L12 YPt3
functional: r2SCAN
lattice constant a: 4.099 Å
density: 16.26 g/cm³
mean distance to the nearest neighbour: 2.898 Å
observed: a = 4.075 Å (ordered Cu3Au type)